We ran DFT (r2SCAN) on Ir2PtSiTi12 [No. 202] and found that its ΔH_f is -0.6 eV/atom.